Calculated properties

Compound, Space group, Case, Theory, Remark, Net magnetic moment [μB per atom]
Li4MoFe3P4, Amm2, -, PBE, -, 0.24
tetragonal Co3FeNi3Pt, P4mm, uniaxial strain ∥ [001]: +2%, PBE, -, 1.28
rhombohedral AgCr11O17, R3m, -, PBE+U, -, 1.14
cubic Fe2KS6, Fd-3m, P = 4 GPa, PBE, not the ground state, 0.35
orthorhombic Co5Fe8Pd3, Cmm2, (001) in-plane biaxial strain of -3%, PBE, -, 1.95
monoclinic Se4V3, C2/m, (001) in-plane biaxial strain of +2%, LDA, -, 0.27
trigonal AgCl6CrCs2, P-3m1, -, LDA, -, 0.30
rhombohedral IrMo3O8, R-3, -, PBE, -, 0.38
monoclinic Ca2FeNbO6, P21/m, -, r2SCAN, -, 0.00
orthorhombic CoFe2Rh, Cmmm, (100) in-plane biaxial strain of +1%, PBEsol, -, 2.09
trigonal S2SeTeV2, P3m1, -, vdW-DF-cx, -, 0.26
trigonal MoS3TeV, P3m1, -, PBE+D3(BJ), -, 0.11